Calculated properties

Formula & Symmetry & Functional & Result \\
\hline
InAg₂YS₄ & Imma & HSE & calculated minimum direct band gap 1.13 eV; calculated band gap with SOC 1.05 eV \\
Ni₁₂Cr₃Ti & P4/mmm & r²SCAN & average Bader volume per Ti atom 8.7 Å3; average Bader volume per Cr atom 9.7 Å3; average Bader volume per Ni atom 11.6 Å3 \\
Ti5O9 & P-1 & r2SCAN+U & bulk modulus 187 GPa \\
Rh₃Ni₂Mn & Cmmm & r²SCAN & largest on-site spin moment (sphere-integrated) 3.56 μ_B \\